compound  system  method  remark  result
a-SiO2 with a surface OH coverage of 4.1 per nm²  reaction O-[C3H9Si]* + MoOF4 → O-MoOF3* + [C3H9Si]F at a full inhibitor layer of (dimethylamino)trimethylsilane (bound by SiMe3(NMe2) + H* → SiC3H9* + C2H7N; 2.8 per nm²), less one molecule per cell,, 1.45 nm² cell, gas at 10 Pa  transition-state theory on optB88-vdW//r²SCAN+rVV10  not checked against measurements; one patch of a glass that a learned potential made; the slab has a lower form; with estimated vibrations  log10 of the net turnover frequency in s⁻¹ at 250 °C, neglecting competing reactions -8.2; log10 of the net turnover frequency in s⁻¹ at 400 °C, neglecting competing reactions -6.4; log10 of the net turnover frequency in s⁻¹ at 550 °C, neglecting competing reactions -5.2
a-Al2O3 with a surface OH coverage of 7.2 per nm²  reaction O-H* + MoO2Cl2 → O-MoO2Cl* + HCl at a full inhibitor layer of trichloro(propyl)silane (bound by Si(nPr)Cl3 + H* → SiC3H7Cl2* + HCl; 2.7 per nm²), 1.11 nm² cell, gas at 10 Pa  transition-state theory on ωB97M-V//r²SCAN+rVV10  not checked against measurements; from a constrained structure, not a true saddle; one patch of a glass that a learned potential made; the separated products may be too high; the slab has a lower form; with estimated vibrations  log10 of the net turnover frequency in s⁻¹ at 250 °C, neglecting competing reactions -3.6; log10 of the net turnover frequency in s⁻¹ at 400 °C, neglecting competing reactions -3.1; log10 of the net turnover frequency in s⁻¹ at 550 °C, neglecting competing reactions -2.7
Cl-terminated Si(100)-(2×1), one Cl per surface dimer atom  reaction SiHCl3 → SiHCl2* + Cl* (opening one of the surface's Si-Si bonds), 1.18 nm² cell, gas at 10 Pa  transition-state theory on rev-vdW-DF2//r²SCAN+rVV10  this method missed its lab check on sticking probabilities; a higher saddle may lie on the way; an unconfirmed saddle; the product can fall back, so it assumes a further step that takes 1 s; with estimated vibrations  log10 of the net turnover frequency in s⁻¹ at 150 °C, neglecting competing reactions -35.0; log10 of the net turnover frequency in s⁻¹ at 250 °C, neglecting competing reactions -30.2; log10 of the net turnover frequency in s⁻¹ at 350 °C, neglecting competing reactions -27.5; log10 of the net turnover frequency in s⁻¹ at 450 °C, neglecting competing reactions -25.5
amorphous TiO2 with 4.1 OH per nm²  reaction [C4H10O3P]H* + HfCl4 → [C4H10O3P]HfCl3* + HCl at a full inhibitor layer of butylphosphonic acid (bound by BuPO3H2 + OH* → PC4H10O3* + H2O; 3.4 per nm²), 1.46 nm² cell, gas at 10 Pa  transition-state theory on ωB97M-V//r²SCAN+rVV10  not checked against measurements; an unconfirmed saddle; one patch of a glass that a learned potential made; with estimated vibrations  log10 of the net turnover frequency in s⁻¹ at 150 °C, neglecting competing reactions 1.9; log10 of the net turnover frequency in s⁻¹ at 250 °C, neglecting competing reactions 3.8; log10 of the net turnover frequency in s⁻¹ at 350 °C, neglecting competing reactions 4.1
amorphous Si3N4 with surface densities of 4.3 NH2 and 4.3 NH per nm²  reaction [C5H7O2]* + Ru(tmm)(CO)3 → [C5H7O2]Ru(tmm)(CO)2* + CO (Ru(tmm)(CO)3 = tricarbonyl(trimethylenemethane)ruthenium) at a full inhibitor layer of acetylacetone (enol) (bound by Hacac + NH2* → C5H7O2* + NH3; 3.4 per nm²), 1.16 nm² cell, gas at 10 Pa  transition-state theory on HSE06-D3(BJ)//r²SCAN+rVV10  not checked against measurements; from a constrained structure, not a true saddle; its edge-sharing tetrahedra may be unusually reactive; one patch of a glass that a learned potential made; the slab has a lower form; with estimated vibrations  log10 of the net turnover frequency in s⁻¹ at 150 °C, neglecting competing reactions -18.6; log10 of the net turnover frequency in s⁻¹ at 250 °C, neglecting competing reactions -15.1; log10 of the net turnover frequency in s⁻¹ at 350 °C, neglecting competing reactions -12.7
pristine W(110)  reaction TaCl5 → TaCl4* + Cl* at a full inhibitor layer of (dimethylamino)trimethylsilane (bound by SiMe3(NMe2) → SiC5H14N* + ½ H2; 2.0 per nm²), less one molecule per cell,, 1.48 nm² cell, gas at 10 Pa  transition-state theory on optB88-vdW//r²SCAN+rVV10  not checked against measurements; the product can fall back, so it assumes a further step that takes 1 s; with estimated vibrations  log10 of the net turnover frequency in s⁻¹ at 250 °C, neglecting competing reactions 2.9; log10 of the net turnover frequency in s⁻¹ at 400 °C, neglecting competing reactions 2.3; log10 of the net turnover frequency in s⁻¹ at 550 °C, neglecting competing reactions 1.9
Cu2O(100) slab with 5.6 bridge-bonded OH per nm² (native Cu oxide model)  reaction Hf(MeCp)2Me(OMe) → Hf(MeCp)2(OMe)* + Me* (Hf(MeCp)2Me(OMe) = methoxo(methyl)bis(methylcyclopentadienyl)hafnium), 1.43 nm² cell, gas at 10 Pa  transition-state theory on optB88-vdW//r²SCAN+rVV10  r2SCAN+rVV10 missed its lab check on sticking probabilities; the product can fall back, so it assumes a further step that takes 1 s; with estimated vibrations  log10 of the net turnover frequency in s⁻¹ at 150 °C, neglecting competing reactions -4.7; log10 of the net turnover frequency in s⁻¹ at 250 °C, neglecting competing reactions -4.7; log10 of the net turnover frequency in s⁻¹ at 350 °C, neglecting competing reactions -5.4; log10 of the net turnover frequency in s⁻¹ at 450 °C, neglecting competing reactions -7.0
pristine Ru(0001)  reaction HfCpCl3 → Hf(C5H5)Cl2* + Cl* (HfCpCl3 = trichloro(cyclopentadienyl)hafnium) at a full inhibitor layer of (dimethylamino)trimethylsilane (bound by SiMe3(NMe2) → SiC5H14N* + ½ H2; 1.9 per nm²), less one molecule per cell,, 1.57 nm² cell, gas at 10 Pa  transition-state theory on rev-vdW-DF2//r²SCAN+rVV10  not checked against measurements; an unconfirmed saddle; the product can fall back, so it assumes a further step that takes 1 s; with estimated vibrations  log10 of the net turnover frequency in s⁻¹ at 150 °C, neglecting competing reactions 0.2; log10 of the net turnover frequency in s⁻¹ at 250 °C, neglecting competing reactions 0.3; log10 of the net turnover frequency in s⁻¹ at 350 °C, neglecting competing reactions 0.3
pristine Co(0001)  reaction C4H9S* + H2O → BuSH + OH* at a full inhibitor layer of butanethiol (bound by BuSH → C4H9S* + ½ H2; 6.1 per nm²), 1.47 nm² cell, gas at 10 Pa  transition-state theory on r²SCAN+rVV10  this method missed its lab check on layers' densities and losses; a higher saddle may lie on the way  log10 of the net turnover frequency in s⁻¹ at 150 °C, neglecting competing reactions -15.5; log10 of the net turnover frequency in s⁻¹ at 250 °C, neglecting competing reactions -11.3; log10 of the net turnover frequency in s⁻¹ at 350 °C, neglecting competing reactions -8.5; log10 of the net turnover frequency in s⁻¹ at 450 °C, neglecting competing reactions -6.8
bare Mo(110)  reaction C5H7N2* + H2 → IMe + H* at a full inhibitor layer of 1,3-dimethylimidazol-2-ylidene (bound by IMe → C5H7N2* + ½ H2; 2.6 per nm²), 1.54 nm² cell, gas at 10 Pa  transition-state theory on rev-vdW-DF2//r²SCAN+rVV10  r2SCAN+rVV10 missed its lab check on layers' densities and losses; a lower path may exist; the loss may only thin the layer; the saddle may be that of another motion  log10 of the net turnover frequency in s⁻¹ at 150 °C, neglecting competing reactions -18.0; log10 of the net turnover frequency in s⁻¹ at 250 °C, neglecting competing reactions -11.0; log10 of the net turnover frequency in s⁻¹ at 350 °C, neglecting competing reactions -7.5; log10 of the net turnover frequency in s⁻¹ at 450 °C, neglecting competing reactions -5.2
TiN(100) (clean surface)  reaction [C2H3O2]* + Hf(NMe2)4 → NMe2* + [C2H3O2]Hf(NMe2)3* (Hf(NMe2)4 = tetrakis(dimethylamido)hafnium) at a full inhibitor layer of acetic acid (bound by AcOH → C2H3O2* + ½ H2; 5.6 per nm²), less one molecule per cell,, 1.78 nm² cell, gas at 10 Pa  transition-state theory on rev-vdW-DF2//r²SCAN+rVV10  not checked against measurements; its electronic state is in doubt; the product can fall back, so it assumes a further step that takes 1 s; with estimated vibrations  log10 of the net turnover frequency in s⁻¹ at 150 °C, neglecting competing reactions -19.4; log10 of the net turnover frequency in s⁻¹ at 250 °C, neglecting competing reactions -19.6; log10 of the net turnover frequency in s⁻¹ at 350 °C, neglecting competing reactions -19.8
bare Cu(111)  reaction Ru(tmm)(CO)3 → Ru(tmm)(CO)2* + CO* (Ru(tmm)(CO)3 = tricarbonyl(trimethylenemethane)ruthenium) at a full inhibitor layer of 1-octanethiol (bound by OctSH → C8H17S* + ½ H2; 6.1 per nm²), less one molecule per cell,, 1.48 nm² cell, gas at 10 Pa  transition-state theory on rev-vdW-DF2//r²SCAN+rVV10  not checked against measurements; a higher saddle may lie on the way; an unconfirmed saddle; the inhibitors move aside, over an unknown barrier; the product can fall back, so it assumes a further step that takes 1 s; with estimated vibrations  log10 of the net turnover frequency in s⁻¹ at 150 °C, neglecting competing reactions -45.7; log10 of the net turnover frequency in s⁻¹ at 250 °C, neglecting competing reactions -39.5; log10 of the net turnover frequency in s⁻¹ at 350 °C, neglecting competing reactions -35.2
a-HfO2 with a surface OH coverage of 6.7 per nm²  reaction [C6H6N]* + Hf(OtBu)4 → OtBu* + [C6H6N]Hf(OtBu)3 (Hf(OtBu)4 = tetrakis(tert-butoxo)hafnium) at a full inhibitor layer of aniline (bound by aniline + OH* → C6H6N* + H2O; 4.2 per nm²), less one molecule per cell,, 1.19 nm² cell, gas at 10 Pa  transition-state theory on r²SCAN+rVV10  not checked against measurements; an unconfirmed saddle; crowded by its periodic images; one patch of a glass that a learned potential made; with estimated vibrations  log10 of the net turnover frequency in s⁻¹ at 150 °C, neglecting competing reactions -14.7; log10 of the net turnover frequency in s⁻¹ at 250 °C, neglecting competing reactions -13.1; log10 of the net turnover frequency in s⁻¹ at 350 °C, neglecting competing reactions -11.9
amorphous WO3 surface bearing 4.1 OH groups per square nanometer, a model of the native oxide on W metal  reaction Ru(dmbd)(CO)3 → Ru(dmbd)(CO)2* + CO (Ru(dmbd)(CO)3 = tricarbonyl(2,3-dimethylbutadiene)ruthenium), 1.46 nm² cell, gas at 10 Pa  transition-state theory on optB88-vdW//r²SCAN+rVV10  r2SCAN+rVV10 missed its lab check on sticking probabilities; a lower path may exist; one patch of a glass that a learned potential made  log10 of the net turnover frequency in s⁻¹ at 150 °C, neglecting competing reactions -8.1; log10 of the net turnover frequency in s⁻¹ at 250 °C, neglecting competing reactions -6.8; log10 of the net turnover frequency in s⁻¹ at 350 °C, neglecting competing reactions -5.8; log10 of the net turnover frequency in s⁻¹ at 450 °C, neglecting competing reactions -5.1
a-Ta2O5 with a surface OH coverage of 4.7 per nm²  reaction O-[C4H12NSi]* + MoO2Cl2 → O-MoO2Cl* + [C4H12NSi]Cl at a full inhibitor layer of bis(dimethylamino)dimethylsilane (bound by SiMe2(NMe2)2 + H* → SiC4H12N* + C2H7N; 3.1 per nm²), less one molecule per cell,, 1.27 nm² cell, gas at 10 Pa  transition-state theory on r²SCAN+rVV10  not checked against measurements; one patch of a glass that a learned potential made; the slab has a lower form; with estimated vibrations  log10 of the net turnover frequency in s⁻¹ at 250 °C, neglecting competing reactions -10.0; log10 of the net turnover frequency in s⁻¹ at 400 °C, neglecting competing reactions -8.0; log10 of the net turnover frequency in s⁻¹ at 550 °C, neglecting competing reactions -6.6
Mo native oxide, modeled as a-MoO3 with 4.1 OH/nm²  reaction O-H* + MoCl5 → O-MoCl4* + HCl at a full inhibitor layer of butanethiol (bound by BuSH + OH* → C4H9S* + H2O; 4.1 per nm²), less one molecule per cell,, 1.46 nm² cell, gas at 10 Pa  transition-state theory on rev-vdW-DF2//r²SCAN+rVV10  not checked against measurements; from a constrained structure, not a true saddle; one patch of a glass that a learned potential made; the products lie above the transition state; with estimated vibrations  log10 of the net turnover frequency in s⁻¹ at 250 °C, neglecting competing reactions 2.5; log10 of the net turnover frequency in s⁻¹ at 400 °C, neglecting competing reactions 1.9; log10 of the net turnover frequency in s⁻¹ at 550 °C, neglecting competing reactions 1.5